rhombohedral Cd7CaTe16 (R-3) | HSE | calculated band gap: 1.23 eV
tetragonal NiFeB2 (I4_1md) | r²SCAN | calculated band gap: 0.00 eV